Calculations on tetragonal RuAl<sub>2</sub> (I4/mmm) with SevenNet-0 (machine-learned potential) (remark: without LO-TO splitting) yield a highest phonon wavenumber at q = 0 (without LO–TO splitting) of 343 cm-1.